First-principles data

| Compound | Symmetry | Case | Method | Remark | Result |
|---|---|---|---|---|---|
| H-covered Si(100)-p(2×1) with all dimers doubly occupied (one H per dimer Si) | - | Si atom (in C5H13O2Si; bonded to 2 O and C, and to Si of the surface) of the adsorbed product of the step Si-H* + Si(nPr)(OMe)3 → Si-Si(nPr)(OMe)2* + MeOH, coverage 0.85 per nm² | r2SCAN ΔSCF on r2SCAN+rVV10 geometries | not checked against measurements; the product may have lower forms | core-level Si 2p3/2 binding-energy shift (relative to Si bonded to 3 O and C in gaseous Si(nPr)(OMe)3) -1.62 eV; initial-state part of the Si 2p3/2 shift (relative to Si bonded to 3 O and C in gaseous Si(nPr)(OMe)3) 0.44 eV; final-state (screening) part of the Si 2p3/2 shift (relative to Si bonded to 3 O and C in gaseous Si(nPr)(OMe)3) -2.06 eV |
| gas-phase reaction Ir(MeCp)(chd) → Ir(MeCp) + chd | - | chd: 1,3-cyclohexadiene | a collision-limit estimate on ωB97M-V//PBE0-D3(BJ) with Lindemann falloff | not checked against measurements; the products need a change of spin | common logarithm of an upper bound to k in s⁻¹ at 300 °C, N$_2$ bath gas at 100 Pa -20.3 |
| gaseous BiI3⁻ | - | doublet, anion of: bismuth triiodide | ωB97X-D3(BJ) | - | mode 1 harmonic frequency (6 modes sorted low to high) 17 1/cm; mode 2 harmonic frequency (6 modes sorted low to high) 21 1/cm; mode 3 harmonic frequency (6 modes sorted low to high) 42 1/cm; mode 4 harmonic frequency (6 modes sorted low to high) 120 1/cm; mode 5 harmonic frequency (6 modes sorted low to high) 129 1/cm; mode 6 harmonic frequency (6 modes sorted low to high) 178 1/cm |
| N dangling bond (backed by three Ga) near the interface of Al$_2$SiO$_5$ on GaN(0001) | - | 1.1 Å into the GaN from interface 2, the N face, (000-1), of GaN against Al2SiO5, total charge 0, reaction: N• + H2 → N-H + H | LC-ωPBE | one path at one site in one model; the released atom ends up bonded, not free; a doubtful saddle; no saddle lies above both ends; not checked against measurements | reverse reaction barrier 1.01 eV |
| titanium nitride | Fm-3m, #225 | close-packed B-type step (triangular microfacet) on the N-terminated (111) surface, unreconstructed, one layer high, from the vicinal (331) surface with terraces 6.0 Å wide, lowest-energy edge termination in PBEsol at midway chemical potentials, whose least coordinated atom is N with 3 neighbours, with 0.67 fewer N atoms per period than the crystal and its terraces would have | LDA on rescaled PBEsol geometries | such dipoles came out smaller than the few measured ones | step-edge dipole p$_{step}$ per unit cell along the step (positive if the work function drops) 1.406 D |
| amorphous phase of InGaZnO$_4$ (270 K/ps quench) | - | O atom (bonded to 1 In and 2 Ga; to 1 In, 1 Ga and 1 Zn without the defect; 2.31 Å from the defect) at an O vacancy holding one H (charge -1; as H on metal; the missing O was bonded to 2 In and 2 Ga; nearest metals Ga at 2.1 Å, In at 2.4 Å, Ga at 2.4 Å, In at 2.8 Å and In at 3.2 Å) | DFT (r2SCAN) | such values missed their lab check; a learned potential made the glass; it may ionize in a larger cell; metals trap two of the electrons, and in HSE06 such forms are almost never as stable as charge +1; includes a lasting rearrangement of the glass | electric quadrupole coupling constant C_Q of the O-17 nucleus 5.39 MHz; quadrupole asymmetry parameter η 0.77 |
| monoclinic hafnium oxide | - | defect pair of substitutional Ti on the Hf site and the O vacancy, charge -1, spin 1/2, on the O site with 3 Hf at a mean 2.08 Å, about C1 symmetry, nucleus: O with 2 Hf at 2.02 to 2.09 Å and 1 Ti at 2.04 Å, 2.04 Å from the atom with the most spin | DD-PBE0 on HSE06 geometries | - | ¹⁷O isotropic hyperfine coupling constant 6.12 MHz; ¹⁷O dipolar hyperfine coupling T (A∥ = a$_{iso}$ + 2T) -1.48 MHz; integrated spin magnetization in the atom's Voronoi volume 0.013 electrons |
| indium zinc oxide (amorphous, 2 In per 1 Zn) | - | Zn atom (bonded to 4 O at 1.90 to 2.12 Å), defect-free, quenched sample 2 | r2SCAN with semicore states | such values missed their lab check; a learned potential made the glass | ⁶⁷Zn C_Q 20.9 MHz |
| Nb(CH$_3$)$_3$Cl$_2$ + SiH$_3$ → Nb(CH$_3$)$_3$Cl + SiH$_3$Cl (abstraction, gas phase) | - | - | r2SCAN-D4 on a saddle from the learned potential OrbMol-v2 | not checked against measurements; DFT didn't confirm this saddle | relative electronic energy of the doublet TS (separated reactants = 0) -48.2 kJ mol⁻¹ |
| WSi2 | I4/mmm | Ta on W's site | RPBE on r2SCAN geometries | not checked against measurements; may not be converged with the cell's size | defect formation energy of dissolved Ta, chemical potentials fixed by bulk Ta and bulk W -0.25 eV |
| a-SiO$_2$ (4.1 OH/nm²) | - | reaction [C2H3O2]* + Ti(NMe2)4 → NMe2* + [C2H3O2]Ti(NMe2)3 (Ti(NMe2)4 = tetrakis(dimethylamido)titanium) at a full inhibitor layer of acetic acid (bound by AcOH + OH* → C2H3O2* + H2O; 3.4 per nm²), less one molecule per cell,, 1.45 nm² cell, gas at 10 Pa | transition-state theory on r2SCAN+rVV10 | not checked against measurements; an unconfirmed saddle; one patch of a glass that a learned potential made; the separated products may be too high; the slab has a lower form; with estimated vibrations | log10(r$_{net}$ / s⁻¹) per site at 150 °C, competing reactions neglected -6.5; log10(r$_{net}$ / s⁻¹) per site at 250 °C, competing reactions neglected -6.5; log10(r$_{net}$ / s⁻¹) per site at 350 °C, competing reactions neglected -6.5 |
| bare Ru(0001) | - | reaction [C6H5N]H* + Ru(EtCp)(NC4H4) → [C6H5N]Ru(NC4H4)* + EtCpH (Ru(EtCp)(NC4H4) = (ethylcyclopentadienyl)(pyrrolyl)ruthenium) at a full inhibitor layer of aniline (bound by aniline → C6H6N* + ½ H2; 1.9 per nm²), 1.57 nm² cell | optB88-vdW//r2SCAN+rVV10 | not checked against measurements; other bonds change too | reaction energy from the separated reactants to the adsorbed products -0.41 eV; overall reaction energy, separated reactants to separated products -0.14 eV |
| gas-phase dissociative electron attachment e⁻ + AlH3(py) → AlH2(py)⁻ + H | - | py: pyridine | ωB97M-V//ωB97X-D3(BJ) | not checked against measurements; a ground state's spin is unsure; spin-contaminated | thermochemical onset at 0 K 2.89 eV |
| indium gallium oxide (amorphous, 3 In per 1 Ga) | - | O atom (bonded to 1 In and 2 Ga; 3.44 Å from the defect) at an O vacancy holding one H (charge +1; as H on metal; the missing O was bonded to 1 In and 2 Ga; nearest metals Ga at 1.8 Å, Ga at 2.2 Å, In at 2.3 Å, In at 3.2 Å and Ga at 3.2 Å) | DFT (r2SCAN) | such values missed their lab check; a learned potential made the glass | electric quadrupole coupling constant C_Q of the O-17 nucleus 6.15 MHz; quadrupole asymmetry parameter η 0.21 |
| hexagonal dinickel silicide | - | r2SCAN structure | LAK | the lattice has imaginary phonons at 295 K in one or more functionals | ρ₀λ product along a (constant mean free path approximation) 7.77 ×10⁻¹⁶ Ω m²; product of bulk resistivity and electron mean free path for current along c, with constant mean free path 9.32 ×10⁻¹⁶ Ω m²; resistivity times electron mean free path (same λ for all states, from the directional mean of the conductivity) 8.22 ×10⁻¹⁶ Ω m² |
| La-doped polar orthorhombic (Pca2_1) ZrO$_2$ with La on 6.25% of cation sites, compensating vacancies on 1.56% and uncompensated vacancies on 3.12% of the O sites | - | stress-free, one quasi-random Zr30La2O61 cell | DFT (LDA) | not checked against measurements | unit-cell dimension a 5.224 Å; lattice constant b 5.042 Å; c 5.063 Å |